Simulation summary

With r²SCAN, we obtain for wurtzite-kesterite Cu2ZnSnS4 a magnetic moment of 0.00 μB per atom.
With HSE, we obtain for TiSn9O20 (C2/m) a birefringence at 193 nm on HSE06's bands of 0.215 and a refractive index at 193 nm on HSE06's bands of 2.09.